DFT results

triclinic KNd(SO4)2 (P-1) | r²SCAN | phonon cutoff frequency 1260 cm⁻¹ | highest zone-centre LO frequency 1260 cm⁻¹ | average phonon wavenumber 476 cm⁻¹ | Debye temperature θD from the average phonon frequency 914 K | widest gap in the phonon density of states 327 cm⁻¹ | ZPE 88.6 meV atom⁻¹
A-site-ordered spinel CuInCr4Se8 | r²SCAN+U and HSE06 | peak electromechanical coupling k² of the shear thickness mode 0.2 % | maximum e31,f 0.09 C/m2 | max. energy harvesting FoM 0.1 GPa
skutterudite SrPt4Ge12 | r²SCAN | temperature coefficient of resistivity at 300 K 0.35 % per K | specific electrical resistance at 77 K 17 μΩ·cm | resistivity of a 8 nm nanowire along the most favorable of the three axes at 300 K 110 μΩ·cm | current-weighted average electron MFP ⟨ℓ⟩ at 300 K 2.4 nm | Drude lifetime τD at T = 300 K 4.4 fs | electronic contribution to the thermal conductivity at 300 K (Wiedemann–Franz law) 8.0 W/(m K)
Ge4SeS3 (P-1), holes | r²SCAN + SOC (remark: The undoped crystal's own electrons and holes change the coefficient by 10 μV/K or more up to 10¹⁸ per cm³ at 900 K, and the second set's often at heavier doping and lower temperature too. Those values hang on the gap, and on giving electrons and holes the same relaxation time. r2SCAN usually makes a gap too narrow. HSE06 gives these bands a gap of 1.60 eV) | absolute Seebeck coefficient S(T = 900 K) at doping level N = 1e+18 cm⁻³ 682 uV/K | absolute Seebeck coefficient S(T = 900 K) at doping level N = 1e+19 cm⁻³ 506 uV/K | absolute Seebeck coefficient S(T = 900 K) at doping level N = 1e+20 cm⁻³ 313 uV/K | absolute Seebeck coefficient S(T = 900 K) at doping level N = 1e+21 cm⁻³ 143 uV/K
trigonal LiMgAlF6 (P321) | r²SCAN | rms vibrational amplitude of lithium along a single axis at T = 298 K 0.114 Å | rms vibrational amplitude of magnesium along a single axis at T = 298 K 0.078 Å | rms vibrational amplitude of aluminum along a single axis at T = 298 K 0.072 Å | rms vibrational amplitude of fluorine along a single axis at T = 298 K 0.090 Å
rhombohedral MnTi(BO3)2 (R-3) | r²SCAN+U | rms vibrational amplitude of manganese along a single axis at T = 298 K 0.077 Å | rms vibrational amplitude of titanium along a single axis at T = 298 K 0.062 Å | rms vibrational amplitude of boron along a single axis at T = 298 K 0.068 Å | rms vibrational amplitude of oxygen along a single axis at T = 298 K 0.075 Å
tetragonal Cu4SiP8 (I4_1/a) | r²SCAN | thermal expansion coefficient along the a axis at 300 K 15.3 ppm/K | b-axis CTE at 300 K 15.3 ppm/K | coefficient of thermal expansion (CTE) in the c direction at 300 K 5.4 ppm/K
6H-BaTiO3, holes | r²SCAN + SOC | absolute Seebeck coefficient S(T = 600 K) at doping level N = 1e+18 cm⁻³ 738 uV/K | absolute Seebeck coefficient S(T = 600 K) at doping level N = 1e+19 cm⁻³ 540 uV/K | absolute Seebeck coefficient S(T = 600 K) at doping level N = 1e+20 cm⁻³ 345 uV/K | absolute Seebeck coefficient S(T = 600 K) at doping level N = 1e+21 cm⁻³ 177 uV/K